Calculations on monoclinic Pb2S6ScTa (C2/m) with PBE (remark: doubtful) yield a conduction-band effective mass of 0.45 m_0. Calculations on hexagonal Lu2N2S2Zr (P-6m2) with revPBE yield a conduction-band effective mass of 0.55 m_0. With PBE, we obtain for Pb2TiSnO6 (Pmm2) a conduction-band effective mass of 0.58 m_0. Calculations on Ta3NbO10 (Amm2) with WC yield a conduction-band effective mass of 0.86 m_0. Calculations on tetragonal MgO6Sn5 (P4mm) with LDA yield a conduction-band effective mass of 0.35 m_0. Calculations on hexagonal titanium carbide (P6_3mc) with r2SCAN yield a conduction-band effective mass of 0.82 m_0. Calculations on trigonal AsGa2InSb2 (P3m1) (under 6 GPa) with r2SCAN+D3(BJ) yield a conduction-band effective mass of 0.07 m_0. Calculations on monoclinic O9Pb3Ti2Zr (Pm) (under biaxial strain of +1.6% in the (010) plane, other dimensions fixed) with PBE (remark: doubtful) yield a conduction-band effective mass of 1.29 m_0. Calculations on cubic cesium thallium trichloride (Fm-3m) (under biaxial strain of -3% in the (001) plane, other dimensions fixed) with PBEsol (remark: doubtful: the gap is so narrow that the bands may be inverted) yield a conduction-band effective mass of 0.20 m_0. With SCAN, we obtain for tetragonal LaLiO7Sb2 (I-4m2) (-4.5% biaxial strain parallel to (001)) a conduction-band effective mass of 0.31 m_0. Calculations on rhombohedral AsCKO (R3m) with SCAN yield a conduction-band effective mass of 0.69 m_0. Calculations on orthorhombic AsGa3PSb (Imm2) with PBEsol (remark: doubtful: the gap is so narrow that the bands may be inverted) yield a conduction-band effective mass of 0.03 m_0. Calculations on GeSi3O8 (P3) with PW91 yield a conduction-band effective mass of 1.31 m_0. With rev-vdW-DF2, we obtain for SnGeO2 (P4/nmm) a conduction-band effective mass of 0.29 m_0. Calculations on triclinic CsSb2Se4 (P-1) (under biaxial strain of +3% in the (001) plane, other dimensions fixed) with r2SCAN yield a conduction-band effective mass of 0.56 m_0. With PBE, we obtain for orthorhombic lanthanum arsenate (Cmc2_1) a conduction-band effective mass of 0.65 m_0.